1. non-crystalline Si3N4 with 4.3 surface NH2 and 4.3 surface NH per square nanometer, reaction N-H* + SiHCl3 → N-SiHCl2* + HCl, surface cell area 1.16 nm², p = 10 Pa: transition-state theory on rev-vdW-DF2//r²SCAN+rVV10 (remark: this method missed its lab check on sticking probabilities; a lower path may exist; an adduct forms first, over the path's highest saddle; includes a surface proton's move; its edge-sharing tetrahedra may be unusually reactive; one patch of a glass that a learned potential made; the adsorbed by-product has given its proton to another atom; the slab has a lower form) log10 of the net rate per site in s⁻¹, ignoring competing reactions (150 °C) 0.2, log10 of the net rate per site in s⁻¹, ignoring competing reactions (250 °C) 0.0, log10 of the net rate per site in s⁻¹, ignoring competing reactions (350 °C) -0.1, log10 of the net rate per site in s⁻¹, ignoring competing reactions (450 °C) -0.2
2. bare TiN(100), reaction [C6H13S]* + Mo(CO)6 → [C6H13S]Mo(CO)5* + CO at a full inhibitor layer of hexanethiol (bound by HexSH → C6H13S* + ½ H2; 5.6 per nm²), 1.78 nm² cell: optB88-vdW//r²SCAN+rVV10 (remark: not checked against measurements; from a constrained structure, not a true saddle; its electronic state is in doubt) activation barrier (from the adsorbed state) 6.03 eV
3. a-MoO3 with 4.1 OH/nm² (Mo native oxide model), reaction O-H* + MoO2Cl2 → O-MoO2Cl* + HCl at a full inhibitor layer of bis(dimethylamino)dimethylsilane (bound by SiMe2(NMe2)2 + H* → SiC4H12N* + C2H7N; 2.0 per nm²), less one molecule per cell,, surface cell area 1.46 nm², p = 10 Pa: transition-state theory on optB88-vdW//r²SCAN+rVV10 (remark: not checked against measurements; one patch of a glass that a learned potential made; with estimated vibrations) Arrhenius activation energy of the reaction from the adsorbed state (400 °C) 0.35 eV, log10 of the rate constant of the reaction from the adsorbed state in s⁻¹ (400 °C) 9.4, log10 of the reverse rate constant in s⁻¹ (400 °C) 9.7, log10 of the reaction probability per collision (400 °C) -1.8
4. clean (110) facet of Mo, reaction MoO2Cl2 → MoO2Cl* + Cl* at a full inhibitor layer of pinacolborane (bound by HBpin → BC6H12O2* + ½ H2; 2.6 per nm²), surface cell area 1.54 nm², p = 10 Pa: transition-state theory on rev-vdW-DF2//r²SCAN+rVV10 (remark: not checked against measurements; from a constrained structure, not a true saddle; its electronic state is in doubt; other bonds change too; the adsorbed precursor is ionized, so this holds only at about one per cell; the top may be a constrained point on the way into the layer; with estimated vibrations) log10 of the net rate per site in s⁻¹, ignoring competing reactions (250 °C) -7.4, log10 of the net rate per site in s⁻¹, ignoring competing reactions (400 °C) -5.8, log10 of the net rate per site in s⁻¹, ignoring competing reactions (550 °C) -4.8
5. Ru(0001), with a quarter layer of O in hcp hollows (2×2), HfCl4 adsorbed on a full inhibitor layer of aniline (bound by aniline → C6H6N* + ½ H2; 4.0 per nm²), 1.76 nm² cell, gas at 10 Pa: transition-state theory on rev-vdW-DF2//r²SCAN+rVV10 (remark: not checked against measurements; with estimated vibrations) log10 of the equilibrium fractional coverage by the intact molecule, ignoring reactions (250 °C) -10.4
6. wurtzite-type CoO(0001) surface with a bridging OH coverage of 5.7 nm⁻² (model of the native oxide of Co), reaction O-[C3H9Si]* + Ru(EtCp)2 → O-Ru(EtCp)* + [C3H9Si]EtCp (Ru(EtCp)2 = bis(ethylcyclopentadienyl)ruthenium) at a full inhibitor layer of (dimethylamino)trimethylsilane (bound by SiMe3(NMe2) + H* → SiC3H9* + C2H7N; 2.8 per nm²), less one molecule per cell,, surface cell area 1.40 nm², p = 10 Pa: transition-state theory on optB88-vdW//r²SCAN+rVV10 (remark: not checked against measurements; a higher saddle may lie on the way; from a constrained structure, not a true saddle; this method nearly closes the oxide's gap; with estimated vibrations) log10 of the net rate per site in s⁻¹, ignoring competing reactions (150 °C) -34.0, log10 of the net rate per site in s⁻¹, ignoring competing reactions (250 °C) -27.8, log10 of the net rate per site in s⁻¹, ignoring competing reactions (350 °C) -23.6
7. amorphous HfO2 film surface with an areal OH density of 6.7/nm², reaction O-H* + ZrCl4 → O-ZrCl3* + HCl at a full inhibitor layer of butanethiol (bound by BuSH + OH* → C4H9S* + H2O; 3.3 per nm²), surface cell area 1.19 nm², p = 10 Pa: transition-state theory on ωB97M-V//r²SCAN+rVV10 (remark: not checked against measurements; from a constrained structure, not a true saddle; one patch of a glass that a learned potential made; the separated products may be too high; with estimated vibrations) log10 of the net rate per site in s⁻¹, ignoring competing reactions (150 °C) 2.4, log10 of the net rate per site in s⁻¹, ignoring competing reactions (250 °C) 4.0, log10 of the net rate per site in s⁻¹, ignoring competing reactions (350 °C) 4.1
8. clean (110) facet of W, trichloro(cyclopentadienyl)hafnium adsorbed on a full inhibitor layer of aniline (bound by aniline → C6H6N* + ½ H2; 2.7 per nm²), 1.48 nm² periodic slab model: optB88-vdW//r²SCAN+rVV10 (remark: not checked against measurements) molecular adsorption energy (negative if bound) -0.86 eV
9. bare Cu(110), reaction [C6H5N]H* + Hf(NMe2)4 → [C6H5N]Hf(NMe2)3* + HNMe2 (Hf(NMe2)4 = tetrakis(dimethylamido)hafnium) at a full inhibitor layer of aniline (bound by aniline → C6H6N* + ½ H2; 3.7 per nm²), 1.08 nm² cell, gas at 10 Pa: transition-state theory on rev-vdW-DF2//r²SCAN+rVV10 (remark: not checked against measurements; a lower path may exist; an unconfirmed saddle; the separated products may be too high; with estimated vibrations) log10 of the net rate per site in s⁻¹, ignoring competing reactions (150 °C) -20.5, log10 of the net rate per site in s⁻¹, ignoring competing reactions (250 °C) -17.6, log10 of the net rate per site in s⁻¹, ignoring competing reactions (350 °C) -15.6
10. native oxide of tungsten, modeled as amorphous WO3 with 4.1 OH per nm², reaction O-H* + MoCl5 → O-MoCl4* + HCl at a full inhibitor layer of acetic acid (bound by AcOH + OH* → C2H3O2* + H2O; 3.4 per nm²), 1.46 nm² periodic slab model: rev-vdW-DF2//r²SCAN+rVV10 (remark: not checked against measurements; a product has no bond to the surface, and might desorb; a surface atom is drawn up, over an unknown barrier; may be too low, as electrons probably enter the slab's coarsely sampled conduction band; one patch of a glass that a learned potential made) reaction energy (from the separated reactants to the adsorbed products) -0.73 eV, reaction energy (from the separated reactants to the separated products) -0.38 eV
11. clean (110) facet of Ta, reaction MoF6 → MoF4* + F* + F*, surface cell area 1.23 nm², p = 10 Pa: transition-state theory on optB88-vdW//r²SCAN+rVV10 (remark: r2SCAN+rVV10 missed its lab check on sticking probabilities; an upper limit; no saddle was found) log10 of the reaction probability per collision (250 °C) 0.0
12. Si(110), with one H on each top Si atom, reaction Si-H* + MoOCl4 → Si-Cl* + MoHOCl3, 1.25 nm² cell: optB88-vdW//r²SCAN+rVV10 (remark: r2SCAN+rVV10 missed its lab check on barriers; an electron probably moves on adsorption; the path was followed in a higher electronic state) activation barrier (from the adsorbed state) 1.38 eV
13. θ-TaN(0001), with a full layer of NH in the places of the next N, bis(ethylcyclopentadienyl)ruthenium adsorbed, 0.89 nm² cell: r²SCAN+rVV10 (remark: not checked against measurements; a structure isn't fully relaxed; crowded by its periodic images) molecular adsorption energy (negative if bound) -1.05 eV
14. amorphous Al2O3 film surface with an areal OH density of 7.2/nm², reaction C11H19O2* + H2 → Hthd + H* at a full inhibitor layer of 2,2,6,6-tetramethyl-3,5-heptanedione (enol) (bound by Hthd + OH* → C11H19O2* + H2O; 1.8 per nm²), 1.11 nm² periodic slab model: r²SCAN+rVV10 (remark: this method missed its lab check on layers' densities and losses; one patch of a glass that a learned potential made; the slab has a lower form) reaction energy (from the separated reactants to the adsorbed products) 1.78 eV, reaction energy (from the separated reactants to the separated products) 2.49 eV, desorption energy of the gaseous product 0.71 eV
15. bare WC(0001), W termination, MoF6 adsorbed, 0.88 nm² periodic slab model: transition-state theory on r²SCAN+rVV10 (remark: not checked against measurements) Arrhenius activation energy of molecular desorption (250 °C) 2.68 eV, log10 of the prefactor of molecular desorption in s⁻¹ (250 °C) 15.8, log10 of the rate constant of molecular desorption in s⁻¹ (150 °C) -16.1, log10 of the rate constant of molecular desorption in s⁻¹ (250 °C) -10.0, log10 of the rate constant of molecular desorption in s⁻¹ (350 °C) -5.9, log10 of the rate constant of molecular desorption in s⁻¹ (450 °C) -2.9
16. hydroxylated (0001) surface of wurtzite ZnO with 5.6 bridging OH groups per nm², tetrakis(dimethylamido)hafnium adsorbed on a full inhibitor layer of aniline (bound by aniline + OH* → C6H6N* + H2O; 4.9 per nm²), less one molecule per cell,, 1.44 nm² periodic slab model: r²SCAN+rVV10 (remark: the polar slab has an unscreened field) shortest distance from the molecule's Hf to an inhibitor's H 3.20 Å, height of the precursor's Hf above the undisturbed layer's top heavy atom 3.2 Å, net Bader charge of the adsorbed molecule 0.01 e
17. clean (0001) facet of Co, reaction [C4H9S]* + MoCl5 → Cl* + [C4H9S]MoCl4 at a full inhibitor layer of butanethiol (bound by BuSH → C4H9S* + ½ H2; 6.1 per nm²), 1.47 nm² periodic slab model: optB88-vdW//r²SCAN+rVV10 (remark: not checked against measurements) reaction energy (from the separated reactants to the adsorbed products) -0.40 eV
18. low-cristobalite SiO2(101) carrying 4.9 single (non-geminal) silanols per nm², reaction O-H* + HfCl4 → O-HfCl3* + HCl at a full inhibitor layer of (dimethylamino)trimethylsilane (bound by SiMe3(NMe2) + H* → SiC3H9* + C2H7N; 2.5 per nm²), less one molecule per cell,, surface cell area 1.63 nm², p = 10 Pa: transition-state theory on HSE06-D3(BJ)//r²SCAN+rVV10 (remark: not checked against measurements; from a constrained structure, not a true saddle; with estimated vibrations) Arrhenius activation energy of the reaction from the adsorbed state (250 °C) 0.68 eV, log10 of the rate constant of the reaction from the adsorbed state in s⁻¹ (250 °C) 6.6, log10 of the reaction probability per collision (250 °C) -0.2
19. a-Si2N2O with mixed termination (1.7 NH2 + 3.4 OH + 3.4 NH per nm²), tricarbonyl(2,3-dimethylbutadiene)ruthenium adsorbed, surface cell area 1.18 nm², p = 10 Pa: transition-state theory on ωB97M-V//r²SCAN+rVV10 (remark: not checked against measurements; one patch of a glass that a learned potential made; the slab has a lower form) log10 of the equilibrium fractional coverage by the intact molecule, ignoring reactions (250 °C) -7.0
20. hydroxylated monoclinic ZrO2(-111), with 4.5 bridging OH per nm², carrying the product of O-H* + Mo(MeCp)(CO)2(NO) → O-Mo(CO)2(NO)* + MeCpH, reaction Mo(CO)2(NO)* + H2 → Mo(CO)(NO)(H2)* + CO (with further changes of bonds, with the co-reactant's H-H bond parted), 1.33 nm² periodic slab model: rev-vdW-DF2//r²SCAN+rVV10 (remark: not checked against measurements; other bonds change too; the reference surface relaxed to a lower form) reaction energy (from the separated reactants to the separated products) 1.14 eV, desorption energy of the gaseous product 0.21 eV
21. clean (111) facet of Pt, reaction Ru(tmm)(CO)3 → C7H5O3Ru* + H* (by C-H scission; Ru(tmm)(CO)3 = tricarbonyl(trimethylenemethane)ruthenium) at a full inhibitor layer of pyridine (bound by pyridine → C5H4N* + ½ H2; 4.2 per nm²), less one molecule per cell,, surface cell area 1.67 nm², p = 10 Pa: transition-state theory on r²SCAN+rVV10 (remark: not checked against measurements; from a constrained structure, not a true saddle; the inhibitors move aside, over an unknown barrier; the rate leaves out the wait in a deeper state, so may be far too fast; the top may be a constrained point on the way into the layer; with estimated vibrations) Arrhenius activation energy of the reaction from the adsorbed state (250 °C) 0.60 eV, log10 of the prefactor of the reaction from the adsorbed state in s⁻¹ (250 °C) 12.1, log10 of the rate constant of the reaction from the adsorbed state in s⁻¹ (250 °C) 6.3, log10 of the reverse rate constant in s⁻¹ (250 °C) -6.4, log10 of the reaction probability per collision (250 °C) -6.4